Simulation summary

* InScN₂ (P3m1, trigonal): r²SCAN E_form -1.02 eV atom⁻¹
* MgCaSe₂ (P4/mmm, tetragonal): AM05 E_form -1.65 eV atom⁻¹
* Sc3Al2AgSe8 (R3m): SCAN+rVV10 E_form -1.36 eV atom⁻¹
* GaPt₂CaGe (I4mm, tetragonal): optB86b-vdW E_form -0.77 eV atom⁻¹
* GaInPAs (Pm, monoclinic): GGA-PBEsol E_form -0.25 eV atom⁻¹
* Na2SrI4 (C2/m): SCAN (remark: doubtful: it includes the strain energy of another functional's geometry) E_form -1.77 eV atom⁻¹
* ZrRu6Si4 (P-6m2): AM05 E_form -0.61 eV atom⁻¹
* SnGaV₄C₂ (P-6m2, hexagonal): DFT-LDA E_form -0.50 eV atom⁻¹